First-principles data

Task: estimate the DFT-PBEsol result for AlB<sub>2</sub>N<sub>2</sub>P in I-4m2 (-1.2% uniaxial deformation along [100]) (remark: doubtful).
Answer: c-axis κ<sub>lat</sub> at room temperature 59.67 W/(m K)

Q: What does DFT-PBEsol give for zinc-blende AlP in F-43m (+2% uniaxial strain along [111]) (remark: doubtful)?
A: The c-axis κ<sub>lat</sub> at room temperature is 80.46 W/(m K).
In the lab, unstrained AlP (F-43m) shows a thermal conductivity of 0.9 W/(cm K), or 90 W/(m K) (300 K).

Q: What does DFT-PBEsol give for InGaB<sub>2</sub>N<sub>4</sub> in I-4 (remark: doubtful)?
A: The c-axis κ<sub>lat</sub> at room temperature is 31.24 W/(m K).

Q: What does PBE+D3(BJ) give for cadmium chloride in R-3m (-1.2% biaxial strain parallel to (0001)) (remark: doubtful)?
A: The c-axis κ<sub>lat</sub> at room temperature is 0.867 W/(m K).

Q: What does DFT-PBEsol give for ZnGeN2 in R-3m (remark: doubtful)?
A: The c-axis κ<sub>lat</sub> at room temperature is 3.784 W/(m K).